With MACE-MPA-0 (machine-learned potential), we obtain for Hg2Cd3S4Se (space group I-4m2) a Hill-averaged shear modulus G_H of 14.44 GPa, a modulus of elasticity (Hill average) of 39.32 GPa, an elastic stiffness coefficient c11 of 73.30 GPa, an elastic stiffness coefficient c12 of 26.59 GPa, an elastic stiffness coefficient c13 of 42.32 GPa and an elastic stiffness coefficient c33 of 57.06 GPa.